{"formula": "the gas-phase protolysis PtF6 + HI → PtF5I + HF", "xc": "ωB97M-V//ωB97X-D3(BJ)", "remark": "this method missed its lab check on activation energies; one step's saddle wasn't found in DFT; strong spin-orbit coupling is left out", "relative enthalpy of the triplet transition state for step 2 of 2 at 298 K (separated reactants = 0) [kJ mol⁻¹]": -200.9}
{"formula": "hafnon (HfSiO4)", "case": "point defect Mn_Hf, charge -1, spin 2, about C2v symmetry, nucleus: Mn with 6 O at 1.97 to 2.22 Å, part of the defect and with the most spin", "xc": "DD-PBE0 on HSE06 geometries", "remark": "not checked against measurements", "C_Q(⁵⁵Mn) [MHz]": 58.5}
{"formula": "gas-phase dissociative electron attachment e⁻ + Co(CO)(NO)(NMe3) → Co(NO)(NMe3)⁻ (as loosely held pieces) + CO", "xc": "r²SCAN-D4//ωB97X-D3(BJ)", "remark": "not checked against measurements", "0 K thermochemical limit for the reaction [eV]": 2.36}
{"formula": "amorphous oxide with a metal composition of In:Ga:Zn = 1:3:2", "case": "Ga atom (bonded to 4 O; 3.93 Å from the defect) at an O vacancy with one H 3.6 Å away (charge -1; as H on metal; the missing O was bonded to 1 Ga and 3 Zn; the metals nearest to the vacant site are Zn at 1.2 Å, Ga at 1.6 Å, Zn at 2.4 Å, Ga at 3.0 Å and Ga at 3.5 Å)", "xc": "HSE06 on r²SCAN geometries", "remark": "such values missed their lab check; a learned potential made the glass; metals trap two of the electrons, and in HSE06 such forms are almost never as stable as charge +1", "C_Q (e²qQ/h) of ⁷¹Ga [MHz]": 14.7}
{"formula": "O vacancy near the interface of HfO2/SiO2 on Si(001)", "case": "0.8 Å on the a-SiO2 side of interface 3, the second one between SiO2 and HfO2, at a site bonded to 2 Hf + 1 Si", "xc": "HISS", "remark": "one site in one model; the defect moves or rebonds away from this site; not converged with the cell's size; the same calculation in HSE06 missed its lab check", "(+2/0) charge transition level above the Si VBM [eV]": 0.03}
{"formula": "α-cristobalite SiO2(101) with 4.9 single silanols per nm²", "case": "band of the Hf-Cl stretch of Cl bonded to Hf (2 modes per cell) at the reacting site after the step O-HfCl3* + MeNH2 → O-HfCl2(NHMe)* + HCl (earlier: HfCl4 binds at O-H and loses Cl as HCl), 1.6 nm² cell", "xc": "r²SCAN+rVV10", "remark": "not checked against measurements; the product may have lower forms; less sure, as it couples to atoms that were held", "out-of-plane IR intensity per cell [km/mol]": 30}
{"formula": "La-doped polar orthorhombic HfO2 (Pca2₁) with La on 6.25% of cation sites and charge-compensating vacancies on 1.56% of O sites", "case": "(111) film, biaxial strain ε = +1%, one Hf30La2O63 quasirandom cell, lowest-lying unconstrained +P to −P path found, 32 f.u.", "xc": "r²SCAN+rVV10", "remark": "not checked against measurements", "energy barrier to polarisation reversal, ΔE_b [meV per formula unit]": 49.9}
{"formula": "amorphous Ga-Zn oxide (Ga:Zn = 2:1)", "case": "O atom (bonded to 3 Ga; 3.52 Å from the defect) at an O vacancy (charge +2; the missing O was bonded to 2 Ga and 1 Zn; nearest metals Ga at 1.9 Å, Ga at 2.1 Å, Zn at 2.5 Å, Ga at 3.4 Å and Ga at 3.5 Å)", "xc": "HSE06 on r²SCAN geometries", "remark": "such values missed their lab check; a learned potential made the glass", "¹⁷O quadrupole coupling constant (C_Q) [MHz]": 5.43}
{"formula": "gaseous Si(nPr)Cl2", "case": "name: dichloro(propyl)silicon", "xc": "binary-encounter-Bethe (BEB) theory on Hartree-Fock orbitals with an ωB97M-V threshold", "remark": "this method missed its lab check", "σ_max (total electron-impact ionization) [Å²]": 16.9}
{"formula": "amorphous indium zinc oxide with an atomic In:Zn ratio of 5:1", "case": "O atom (bonded to 3 In and 1 Zn; 3.99 Å from the defect) at an O vacancy holding one H (charge -1; as H on metal; the missing O was bonded to 4 In; nearest metals In at 1.7 Å, In at 2.4 Å, In at 2.4 Å, In at 2.8 Å and Zn at 3.4 Å)", "xc": "r²SCAN", "remark": "such values missed their lab check; a learned potential made the glass; metals trap two of the electrons, and in HSE06 such forms are almost never as stable as charge +1", "¹⁷O quadrupole coupling constant (C_Q) [MHz]": 1.78, "electric field gradient asymmetry parameter": 0.84}
{"formula": "HfO2 (polar orthorhombic, No. 29) doped with Al and P on 3.12% and 3.12% of the cation sites respectively", "case": "zero stress, one Hf30AlPO64 special quasirandom structure (SQS)", "xc": "r²SCAN+rVV10", "remark": "not checked against measurements; a more distorted form of the stress-free polar phase is lower", "average high-frequency dielectric constant ε_∞": 4.62}
{"formula": "a rearranged form of amorphous Si3N4 with NH2 and NH, after adsorbing 3.4 HF per nm²", "case": "1.16 nm² cell", "xc": "r²SCAN+rVV10", "remark": "a rebuilt layer, which a real surface needn't reach; one patch of a glass that a learned potential made; the starting surface has a lower form", "lowest empty level of the top half of the slab, measured from vacuum [eV]": -0.85}
{"formula": "abstraction SiH2I2(g) + Br(g) → SiHI2(g) + HBr(g)", "xc": "ωB97X-D3(BJ)", "distance between the newly bonded Br and H atoms in the second product [Å]": 1.42, "Mayer bond order between the newly bonded Br and H atoms in the second product": 0.99, "Hirshfeld partial charge q(Br) in the second product [e]": -0.10}
{"formula": "amorphous Ga-Zn oxide (Ga:Zn = 1:5)", "case": "Zn atom (neighbours O at 1.96, 1.96 and 2.05 Å; H at 1.68 Å; nearest metal Zn at 2.61 Å; 1.68 Å from the defect) at an O vacancy holding one H (charge -1; as H on metal; the missing O was bonded to 4 Zn; nearest metals Zn at 1.6 Å, Zn at 1.7 Å, Zn at 1.7 Å, Zn at 2.2 Å and Zn at 3.5 Å)", "xc": "r²SCAN", "remark": "not checked against measurements; a learned potential made the glass; metals trap two of the electrons, and in HSE06 such forms are almost never as stable as charge +1; without the cell's charged background, about 0.2 eV higher per unit of positive charge; with the core hole its sign may differ", "initial-state Zn 1s core-level binding energy shift relative to the Zn average in the defect-free film [eV]": 0.68, "initial-state zinc 1s core-electron binding energy minus that of the same atom without the defect [eV]": 0.51}
{"formula": "nickel at the Σ7 (321)[-111] symmetric tilt grain boundary in fcc rhodium", "case": "1 solute atom per 0.81 nm²", "xc": "r²SCAN", "remark": "not checked against measurements; the host has moments that may be an artifact", "segregation energy to the free surface, referenced to a substitutional solute in bulk Rh, most favourable site on either fracture surface (negative favours segregation) [eV]": -0.43}
{"formula": "gaseous GeHBr2", "case": "name: dibromogermyl radical", "xc": "binary-encounter-Bethe (BEB) theory on G0W0 levels//ωB97X-D3(BJ)", "remark": "not checked against measurements", "total electron impact ionisation cross-section at 70 eV [Å²]": 12.6, "total electron impact ionisation cross-section at 100 eV [Å²]": 11.6, "total electron impact ionisation cross-section at 200 eV [Å²]": 8.49, "total electron impact ionisation cross-section at 500 eV [Å²]": 4.68, "total electron impact ionisation cross-section at 1000 eV [Å²]": 2.76}
{"formula": "supported Re_3 cluster on bare ZrN(100)", "case": "lowest-energy geometry found, no chemical reaction with the support", "xc": "r²SCAN+rVV10", "remark": "this method missed its lab check", "energy released per atom when isolated adatoms aggregate into the cluster (positive if exothermic) [eV]": 1.03, "adatom detachment energy (one atom, final state an isolated adatom) [eV]": 1.55, "energy per metal atom referenced to the bulk phase of the metal [eV]": 2.72, "average binding energy per atom of the supported cluster, free-atom reference (positive = bound) [eV]": 5.24}
{"formula": "tetragonal ZrSiO4", "sg": "I41/amd, #141", "case": "N_O-V_O, charge +2, spin 1/2, about Cs symmetry, nucleus: Si with 3 O at 1.63 Å and 1 N at 1.77 Å, 1.77 Å from the atom with the most spin", "xc": "PBEsol on HSE06 geometries", "remark": "the isotropic part lacks core polarization", "²⁹Si isotropic hf coupling (A_xx + A_yy + A_zz)/3 [MHz]": 28.1, "²⁹Si anisotropic hyperfine parameter b (with A∥ = a + 2b) [MHz]": 0.94}
{"formula": "GaSb (F-43m) at 6.25% Se occupancy of the Sb site (1.1×10²¹ Se atoms per cm³)", "case": "periodic dopant array, charge state q = 0, cell fixed to the undoped r2SCAN+rVV10 lattice, no SOC", "xc": "TASK on r²SCAN geometries", "remark": "the same calculation in HSE06 missed its lab check; the band is ill-defined at some k-points; the mass is rough, as the band is strongly mixed; the sampled k-points may miss some valleys", "electron conductivity effective mass [mₑ]": 0.220, "ħω_p [eV]": 2.63}
{"formula": "amorphous oxide with a metal composition of In:Ga:Zn = 2:1:3", "case": "O atom (bonded to 2 In, 1 Ga and 1 Zn; 3.84 Å from the defect) at interstitial H (charge +1; as a hydroxyl; nearest metals Zn at 2.4 Å, Ga at 2.4 Å, In at 2.4 Å, Zn at 2.6 Å and In at 2.7 Å)", "xc": "LAK on r²SCAN geometries", "remark": "such values missed their lab check; a learned potential made the glass; includes a lasting rearrangement of the glass", "¹⁷O quadrupole coupling constant (C_Q) [MHz]": 2.42}
{"formula": "reaction Rh(CH2CHCH2)* → Rh* + CH2CHCH2* on Al/Rh-terminated RhAl(110) precovered with 3.0 Cl per nm²", "case": "in-plane cell area 1.01 nm²", "xc": "optB88-vdW//rev-vdW-DF2", "remark": "this method puts whole depositions too far uphill; the layer rearranges into a higher form than its reference, and a lower one may exist", "ΔE of reaction with adsorbates at infinite separation [eV]": 0.15}
{"formula": "substitutional Cl on the O site in amorphous In-Ga-O (In:Ga = 1:5)", "case": "Ga–O bond distances of 1.85, 1.90 and 1.91 Å at this oxygen site before the defect is introduced", "xc": "HISS", "remark": "a learned potential made the glass; not checked against measurements; one site in one model; includes a lasting rearrangement of the glass", "(-1/+1) defect level below the bottom of the conduction band [eV]": -0.33}
{"formula": "amorphous oxide with a metal composition of In:Ga:Zn = 2:3:1", "case": "O atom (bonded to 1 In and 2 Ga; 2.66 Å from the defect) at an O vacancy holding one H (charge +1; as H on metal; the missing O was bonded to 3 In and 1 Ga; nearest metals In at 2.3 Å, In at 2.4 Å, Ga at 2.4 Å, In at 2.5 Å and Ga at 2.8 Å)", "xc": "r²SCAN", "remark": "such values missed their lab check; a learned potential made the glass", "¹⁷O quadrupole coupling constant (C_Q) [MHz]": 5.44, "electric field gradient asymmetry parameter": 0.35}
{"formula": "product complex of the vapor-phase ligand exchange Pt(C5H7O2)2 + SiH2I2 → Pt(C5H7O2)I + SiH2IOC(CH3)(CHC(CH3)(O))", "case": "singlet; acac: acetylacetonate", "xc": "PBE0-D3(BJ)//ωB97X-D3(BJ)", "remark": "not checked against measurements", "enthalpy relative to the separated reactants at 298 K [kJ mol⁻¹]": -149.3}
{"formula": "amorphous oxide with a metal composition of In:Ga:Zn = 2:1:2", "case": "Zn atom (bonded to 5 O at 1.98 to 2.20 Å), non-defective cell, melt-quench realization 5", "xc": "r²SCAN with semicore states", "remark": "such values missed their lab check; a learned potential made the glass", "QCC C_Q for Zn-67 [MHz]": 20.1}
{"formula": "shorted metal-ferroelectric-metal structure of Pca2_1 Hf0.5Zr0.5O2(001) with W(110) as top and bottom electrodes", "case": "film 8 cation planes thick, ordered alloying, bcc W at the film's in-plane lattice constant, sharp monodomain, cubic fluorite reference for P, Mo monolayer substituting the top electrode's film-side first plane, polarization pointing from the top interface toward the bottom", "xc": "RPBE on r²SCAN+rVV10 geometries", "remark": "not checked against measurements", "change of the top interface's conduction-band barrier relative to the unmodified interface [eV]": 0.07}
{"formula": "AlN(0001) with three F for every four top Al atoms", "case": "recoil ejection of AlF2 from the surface, AlF2 (bridging ligands included) given a 18.94 eV kick normal to and out of the surface, 3 Al-N and 2 F-Al bonds to the surface, Al lying 1.69 Å below the top atom, 1.00 nm² lateral cell, 0 K, one MD run", "xc": "r²SCAN molecular dynamics", "net spin moment inside the atomic spheres of the AlF2 at 7.31 fs [μ_B]": 0.00, "net spin moment inside the atomic spheres of the AlF2 at 15.2 fs [μ_B]": 0.00, "net spin moment inside the atomic spheres of the AlF2 at 23.63 fs [μ_B]": 0.00, "net spin moment inside the atomic spheres of the AlF2 at 35.3 fs [μ_B]": 0.00, "net spin moment inside the atomic spheres of the AlF2 at 47.17 fs [μ_B]": 0.00, "net spin moment inside the atomic spheres of the AlF2 at 60.28 fs [μ_B]": 0.00}
{"formula": "amorphous oxide with a metal composition of In:Ga:Zn = 4:1:1", "case": "In atom (with a share of the trapped electrons; neighbours O at 2.12, 2.19, 2.24 and 2.30 Å; nearest metal Zn at 2.99 Å; 5.56 Å from the defect) at interstitial H (charge -1; as a hydroxyl; nearest metals In at 2.4 Å, Ga at 2.5 Å, In at 2.5 Å, In at 2.6 Å and Zn at 2.7 Å)", "xc": "r²SCAN", "remark": "such values missed their lab check, which had only other elements; a learned potential made the glass; it may ionize in a larger cell; metals trap two of the electrons, and in HSE06 such forms are almost never as stable as charge +1; includes a lasting rearrangement of the glass", "¹¹⁵In quadrupolar coupling constant C_Q [MHz]": 278, "electric field gradient asymmetry parameter": 0.35}
{"formula": "amorphous In-Ga oxide (In:Ga = 1:2)", "case": "24 In atoms, defect-free, quenched sample 4", "xc": "LAK on r²SCAN geometries", "remark": "such values missed their lab check, which had only other elements; a learned potential made the glass", "mean abs(C_Q) of In-115 over all sites [MHz]": 203, "average magnitude of C_Q(¹¹⁵In) for the 10 In atoms bonded to 5 O [MHz]": 210, "average magnitude of C_Q(¹¹⁵In) for the 13 In atoms bonded to 6 O [MHz]": 198}
{"formula": "transition state for the gas-phase protolysis reaction MoCl2F3 + HF → MoClF4 + HCl", "case": "doublet-state reaction", "xc": "ωB97X-D3(BJ)", "breaking Mo–Cl bond length [Å]": 2.56, "order of the breaking molybdenum-chlorine bond from Mayer analysis": 0.59, "breaking H–F bond length [Å]": 1.24, "order of the breaking hydrogen-fluorine bond from Mayer analysis": 0.34, "length of the developing molybdenum–fluorine bond [Å]": 2.05, "MBO of the forming Mo–F bond": 0.51}
{"formula": "CH2OH adsorbed on Ir(211) precovered with 1.6 (EtCp) per nm²", "case": "1.82 nm² cell", "xc": "optB88-vdW//rev-vdW-DF2", "remark": "the same calculation in rev-vdW-DF2 missed its lab check on clean surfaces; an adsorbed state may be short-lived; the clean surface's cell may differ in width", "ΔΔE_ads vs. clean surface (positive = weaker binding) [eV]": 0.18}
{"formula": "amorphous indium zinc oxide with an atomic In:Zn ratio of 2:1", "case": "In atom (bonded to 5 O at 2.01 to 2.21 Å), non-defective cell, melt-quench realization 8", "xc": "LAK on r²SCAN geometries", "remark": "such values missed their lab check, which had only other elements; a learned potential made the glass", "¹¹⁵In quadrupolar coupling constant C_Q [MHz]": 380}